Calculated properties

At the r2SCAN shifted to the HSE06 gap level, Na2BeSnF6 in P1, triclinic shows an absorption threshold for vertical transitions at α = 1 μm⁻¹ of 6.06 eV, a computed E_onset − E_g of 0.44 eV, an absorption threshold for vertical transitions at α = 10 μm⁻¹ of 6.16 eV, an optical absorption coefficient for vertical transitions at a wavelength of 589 nm of 0.00 per μm and an ideal solar conversion efficiency of a 0.5 micron thick PV cell without phonon-assisted absorption of 0.0 %. At the r2SCAN shifted to the HSE06 gap level, Sm3MnAlS7 in P6_3, hexagonal (remark: 4f levels left out) shows an absorption threshold for vertical transitions at α = 1 μm⁻¹ of 2.96 eV, a computed E_onset − E_g of 0.12 eV, an absorption threshold for vertical transitions at α = 10 μm⁻¹ of 3.51 eV, an optical absorption coefficient for vertical transitions at a wavelength of 589 nm of 0.00 per μm and an ideal solar conversion efficiency of a 0.5 micron thick PV cell without phonon-assisted absorption of 4.9 %. According to r2SCAN shifted to the HSE06 gap, NdIrH6 in R-3m, rhombohedral (remark: 4f levels left out) has an absorption threshold for vertical transitions at α = 1 μm⁻¹ of 3.94 eV, a computed E_onset − E_g of 0.82 eV, an absorption threshold for vertical transitions at α = 10 μm⁻¹ of 4.03 eV, an optical absorption coefficient for vertical transitions at a wavelength of 589 nm of 0.00 per μm and an ideal solar conversion efficiency of a 0.5 micron thick PV cell without phonon-assisted absorption of 0.0 %. According to r2SCAN+rVV10 shifted to the HSE06 gap, Y(HSeO3)(SeO3)·2H2O in P212121 has an absorption threshold for vertical transitions at α = 1 μm⁻¹ of 6.25 eV, a computed E_onset − E_g of 0.11 eV, an absorption threshold for vertical transitions at α = 10 μm⁻¹ of 6.31 eV, an optical absorption coefficient for vertical transitions at a wavelength of 589 nm of 0.00 per μm and an ideal solar conversion efficiency of a 0.5 micron thick PV cell without phonon-assisted absorption of 0.0 %. At the r2SCAN+rVV10 shifted to the HSE06 gap level, C10H8ClNO in P-1, triclinic shows an absorption threshold for vertical transitions at α = 1 μm⁻¹ of 3.94 eV, a computed E_onset − E_g of 0.05 eV, an absorption threshold for vertical transitions at α = 10 μm⁻¹ of 3.96 eV, an optical absorption coefficient for vertical transitions at a wavelength of 589 nm of 0.00 per μm and an ideal solar conversion efficiency of a 0.5 micron thick PV cell without phonon-assisted absorption of 0.1 %. At the r2SCAN shifted to the HSE06 gap level, Ba2YCu2F11 in P3_2, trigonal shows an absorption threshold for vertical transitions at α = 1 μm⁻¹ of 4.92 eV, a computed E_onset − E_g of 0.00 eV, an absorption threshold for vertical transitions at α = 10 μm⁻¹ of 6.12 eV, an optical absorption coefficient for vertical transitions at a wavelength of 589 nm of 0.00 per μm and an ideal solar conversion efficiency of a 0.5 micron thick PV cell without phonon-assisted absorption of 0.0 %. According to r2SCAN shifted to the HSE06 gap, BaGa2O4 in P6322 has an absorption threshold for vertical transitions at α = 1 μm⁻¹ of 4.85 eV, a computed E_onset − E_g of 0.04 eV, an absorption threshold for vertical transitions at α = 10 μm⁻¹ of 5.51 eV, an optical absorption coefficient for vertical transitions at a wavelength of 589 nm of 0.00 per μm and an ideal solar conversion efficiency of a 0.5 micron thick PV cell without phonon-assisted absorption of 0.0 %. At the r2SCAN shifted to the HSE06 gap level, RbLiBaF4 in Cmcm, orthorhombic shows an absorption threshold for vertical transitions at α = 1 μm⁻¹ of 9.00 eV, a computed E_onset − E_g of 0.17 eV, an absorption threshold for vertical transitions at α = 10 μm⁻¹ of 9.70 eV, an optical absorption coefficient for vertical transitions at a wavelength of 589 nm of 0.00 per μm and an ideal solar conversion efficiency of a 0.5 micron thick PV cell without phonon-assisted absorption of 0.0 %. At the r2SCAN+rVV10 shifted to the HSE06 gap level, C4H4BrCsN2O3 in P2_1/c, monoclinic shows an absorption threshold for vertical transitions at α = 1 μm⁻¹ of 4.49 eV, a computed E_onset − E_g of 0.08 eV, an absorption threshold for vertical transitions at α = 10 μm⁻¹ of 6.07 eV, an optical absorption coefficient for vertical transitions at a wavelength of 589 nm of 0.00 per μm and an ideal solar conversion efficiency of a 0.5 micron thick PV cell without phonon-assisted absorption of 0.0 %. At the r2SCAN+U shifted to the HSE06 gap level, CaMnF6 in R-3, rhombohedral shows an absorption threshold for vertical transitions at α = 1 μm⁻¹ of 5.65 eV, a computed E_onset − E_g of 0.10 eV, an absorption threshold for vertical transitions at α = 10 μm⁻¹ of 6.45 eV, an optical absorption coefficient for vertical transitions at a wavelength of 589 nm of 0.00 per μm and an ideal solar conversion efficiency of a 0.5 micron thick PV cell without phonon-assisted absorption of 0.0 %. According to r2SCAN+rVV10 shifted to the HSE06 gap, C6H5NO2S3 in P2_1/c, monoclinic has an absorption threshold for vertical transitions at α = 1 μm⁻¹ of 3.78 eV, a computed E_onset − E_g of 0.04 eV, an absorption threshold for vertical transitions at α = 10 μm⁻¹ of 3.99 eV, an optical absorption coefficient for vertical transitions at a wavelength of 589 nm of 0.00 per μm and an ideal solar conversion efficiency of a 0.5 micron thick PV cell without phonon-assisted absorption of 0.3 %. At the r2SCAN+rVV10 shifted to the HSE06 gap level, C14H12O2 in P-1, triclinic shows an absorption threshold for vertical transitions at α = 1 μm⁻¹ of 4.25 eV, a computed E_onset − E_g of 0.06 eV, an absorption threshold for vertical transitions at α = 10 μm⁻¹ of 4.30 eV, an optical absorption coefficient for vertical transitions at a wavelength of 589 nm of 0.00 per μm and an ideal solar conversion efficiency of a 0.5 micron thick PV cell without phonon-assisted absorption of 0.0 %. According to r2SCAN shifted to the HSE06 gap, La5O4(TeO3)2Cl3 in C2/m has an absorption threshold for vertical transitions at α = 1 μm⁻¹ of 5.18 eV, a computed E_onset − E_g of 0.31 eV, an absorption threshold for vertical transitions at α = 10 μm⁻¹ of 5.68 eV, an optical absorption coefficient for vertical transitions at a wavelength of 589 nm of 0.00 per μm and an ideal solar conversion efficiency of a 0.5 micron thick PV cell without phonon-assisted absorption of 0.0 %. At the r2SCAN+rVV10 shifted to the HSE06 gap level, NaPaBr6 in C2/m shows an absorption threshold for vertical transitions at α = 1 μm⁻¹ of 3.68 eV, a computed E_onset − E_g of 0.25 eV, an absorption threshold for vertical transitions at α = 10 μm⁻¹ of 3.75 eV, an optical absorption coefficient for vertical transitions at a wavelength of 589 nm of 0.00 per μm and an ideal solar conversion efficiency of a 0.5 micron thick PV cell without phonon-assisted absorption of 0.9 %. At the r2SCAN shifted to the HSE06 gap level, Sr3Ca2Si2N6 in C2/c shows an absorption threshold for vertical transitions at α = 1 μm⁻¹ of 3.48 eV, a computed E_onset − E_g of 0.61 eV, an absorption threshold for vertical transitions at α = 10 μm⁻¹ of 4.01 eV, an optical absorption coefficient for vertical transitions at a wavelength of 589 nm of 0.00 per μm and an ideal solar conversion efficiency of a 0.5 micron thick PV cell without phonon-assisted absorption of 1.2 %. At the r2SCAN+rVV10 shifted to the HSE06 gap level, CdAlBr4 in P-1, triclinic shows an absorption threshold for vertical transitions at α = 1 μm⁻¹ of 3.74 eV, a computed E_onset − E_g of 0.24 eV, an absorption threshold for vertical transitions at α = 10 μm⁻¹ of 3.82 eV, an optical absorption coefficient for vertical transitions at a wavelength of 589 nm of 0.00 per μm and an ideal solar conversion efficiency of a 0.5 micron thick PV cell without phonon-assisted absorption of 0.4 %.